Simulation summary

With r2SCAN, we obtain for Cu3NiCr8S16 in R3m a ρ × λ (worst axis) of 60.2 ×10⁻¹⁶ Ω m² and a transport spin polarization Pt of 2 %.
Calculations on SrRh2InGe in P4/nmm with r2SCAN yield a CIE L* of 79, an a* (CIELAB colour) of 5, a b* of 3 and a chroma C* of 6.
Calculations on Rb3PbF6 in P21/c with r2SCAN yield a mean atomic volume of 21.4 Å3/atom.
With r²SCAN+U, we obtain for CaNiO3 in P63mc an electron effective mass of 3.00 m_0.
Calculations on AgSnAsS4 in Imma with r2SCAN yield an elastic modulus c44 of 32.0 GPa, an elastic modulus c55 of 23.9 GPa and an elastic modulus c66 of 13.4 GPa.
With r2SCAN, we obtain for Sc6SbAs3S2 in C2/m a shear modulus G of 59.6 GPa, an elastic modulus (E) of 146 GPa, a Poisson coefficient of 0.23, a D_calc of 4.61 g/cm3, a modulus of hydrostatic compression of 88.7 GPa and a universal anisotropy index A^U of 0.39.
With r2SCAN, we obtain for Zr4CoAl in I422 an avg. Bader vol. (Zr) of 19.3 Å3, an avg. Bader vol. (Co) of 21.2 Å3 and an avg. Bader vol. (Al) of 19.8 Å3.
Calculations on Ti4Mo2Si5 in Ibam with r2SCAN yield a bulk elastic modulus of 183 GPa.